Simulation summary

r2SCAN+rVV10 shifted to the HSE06 gap gives CsLaTeS [R3m] a calculated onset above band gap of 0.51 eV, an onset of direct absorption at 10 per μm of 3.01 eV, a direct absorption at 589 nm of 0.00 per μm and an efficiency of an ideal solar cell 0.5 μm thick by direct absorption of 5.8 %.
r2SCAN+rVV10 shifted to the HSE06 gap gives TlInGa2I4 [P2/m] a calculated onset above band gap of 0.26 eV, an onset of direct absorption at 10 per μm of 2.80 eV, a direct absorption at 589 nm of 1.6 per μm and an efficiency of an ideal solar cell 0.5 μm thick by direct absorption of 21.9 %.
r2SCAN+U shifted to the HSE06 gap predicts that Rb$_{2}$UBrCl$_{6}$ [P1, triclinic] has a calculated onset above band gap of 0.03 eV, an onset of direct absorption at 10 per μm of 1.77 eV, a direct absorption at 589 nm of 3.8 per μm and an efficiency of an ideal solar cell 0.5 μm thick by direct absorption of 23.6 %.
r2SCAN shifted to the HSE06 gap predicts that Pm$_{2}$TbYN$_{4}$ [P2/m, monoclinic] (remark: 4f levels left out) has a calculated onset above band gap of 0.19 eV, an onset of direct absorption at 10 per μm of 1.07 eV, a direct absorption at 589 nm of 22 per μm and an efficiency of an ideal solar cell 0.5 μm thick by direct absorption of 21.9 %.
r2SCAN+rVV10 shifted to the HSE06 gap predicts that RbTlHg$_{2}$Se$_{4}$ [I222, orthorhombic] has a calculated onset above band gap of 0.19 eV, an onset of direct absorption at 10 per μm of 2.72 eV, a direct absorption at 589 nm of 0.32 per μm and an efficiency of an ideal solar cell 0.5 μm thick by direct absorption of 17.3 %.
r2SCAN+rVV10 shifted to the HSE06 gap predicts that Rb$_{2}$AuBr$_{2}$Cl$_{2}$ [P-1, triclinic] has a calculated onset above band gap of 0.04 eV, an onset of direct absorption at 10 per μm of 1.60 eV, a direct absorption at 589 nm of 0.00 per μm and an efficiency of an ideal solar cell 0.5 μm thick by direct absorption of 9.5 %.
r2SCAN+rVV10 shifted to the HSE06 gap predicts that C$_{20}$H$_{14}$N$_{2}$O$_{8}$ [P-1, triclinic] has a calculated onset above band gap of 0.01 eV, an onset of direct absorption at 10 per μm of 3.63 eV, a direct absorption at 589 nm of 0.00 per μm and an efficiency of an ideal solar cell 0.5 μm thick by direct absorption of 10.1 %.
r2SCAN+rVV10 shifted to the HSE06 gap gives Tl$_{2}$SiSeS$_{2}$ [P-1, triclinic] a calculated onset above band gap of 0.39 eV, an onset of direct absorption at 10 per μm of 3.02 eV, a direct absorption at 589 nm of 0.00 per μm and an efficiency of an ideal solar cell 0.5 μm thick by direct absorption of 6.8 %.